First-principles data

* the gas-phase ligand exchange Ni(acac)2 + SiH(CH3)3 → NiH(acac) + Si(CH3)3(OC(CH3)(CHC(CH3)(O))), acac: acetylacetonate: ωB97X-D3(BJ) (remark: a ground state's spin is unsure) reaction entropy at 298 K and 1 bar 29.5 J/(mol K), zero-point contribution to the reaction enthalpy -5.7 kJ/mol
* TiN(111) terminated by a full NH layer at the next N lattice sites, reaction N-H* + WF6 → N-WF5* + HF (first ligand exchange), cell cross-section 0.93 nm² parallel to the surface: r2SCAN+rVV10 Bader charge of the reacting W atom at the transition state 3.22 e, Bader charge of the reacting F atom at the transition state -0.76 e
* amorphous HfO2 with 6.7 OH per nm², F atom (bonded to S, and to Hf of the surface) of intact adsorbed SF4, coverage 0.84 per nm²: HSE06 ΔSCF on r2SCAN+rVV10 geometries (remark: its lab check passed, but had no case like this; one small patch, and a learned potential made the glass) core-level F 1s binding energy (from the vacuum level of the adsorbate-free surface, calibrated to one measured line) 690.05 eV
* subsurface interstitial S under the Ni-terminated δ-Ni2Si(100) surface, axes b < a < c, 1.9 S atoms/nm², most stable site up to 2.15 Å deep: rev-vdW-DF2 (remark: a host atom moved far off its site) largest displacement of a host atom 1.38 Å, strain energy of the host lattice 1.48 eV